Ti₄CN₃ [R3̄m, no. 166] by PBEsol+DMFT at 600 K -> magnetic ions' share of the states at the poorer edge of the gap by DMFT, taken as 0 if there is no gap or a wide band sets it 0.00 %
PtCuO₂ [Cmme, no. 67] by r2SCAN+U -> calculated band gap 1.02 eV